crystal, case, functional, remark, "d_Si–O (newly formed bond, final state) [Å]"
α-cristobalite SiO2(101) with 4.9 single silanols per nm², "reaction Zn-O-H* + SiH(NMe2)3 → Zn-O-SiH(NMe2)2* + HNMe2 (next cycle's ligand exchange; following O-H* + ZnMe2 → O-ZnMe* + CH4 and then O-ZnMe* + H2O → O-Zn(OH)* + CH4; the grafted Zn is bonded to one O and one OH of the surface), 1.63 nm² cell", r²SCAN+rVV10, the reference surface relaxed to a lower form, 1.68